First-principles data

Hf2Se3Te (#10), neutral tellurium-on-selenium antisite (site 3 of 3), 24 atoms per supercell, pure elements as reference | r2SCAN+D3(BJ) | formation energy 0.91 eV
SnHgK2Se4 (#121), neutral vacancy on the selenium sublattice, 32 atoms per supercell, pure elements as reference | PET-OMat-S+D3(BJ) (machine-learned potential) | formation energy 1.32 eV
ZrSe2 (#194), neutral vacancy on the selenium sublattice (site 2 of 2), 36-atom host supercell, Se-rich regime | rVV10 | formation energy 1.84 eV
Y6GaTe5 (C2/m), neutral Te vacancy (site 2 of 3), 36-atom cell, from the pure elements | HSE06 (remark: doubtful: it includes the strain energy of another functional's geometry) | formation energy 4.04 eV
LaCa2N2 (#166), neutral vacancy on the lanthanum sublattice, 35 atoms per supercell, pure elements as reference | HSE06+D3(BJ) (remark: doubtful: it includes the strain energy of another functional's geometry) | formation energy 5.92 eV
MoWS2Te2 (#164), neutral vacancy on the tellurium sublattice (site 2 of 2), 48 atoms per supercell, pure elements as reference | HSE06 (remark: doubtful: it includes the strain energy of another functional's geometry) | formation energy 1.92 eV
Ga4TeSe3 (#11), neutral vacancy on the gallium sublattice (site 1 of 4), 32 atoms per supercell, pure elements as reference | r2SCAN+rVV10 (remark: doubtful: it includes the strain energy of another functional's geometry) | formation energy 2.56 eV
Ni7CoGe4 (#6), neutral vacancy on the nickel sublattice (site 5 of 7), 24 atoms per supercell, pure elements as reference | PET-OMat-S (machine-learned potential) | formation energy 0.70 eV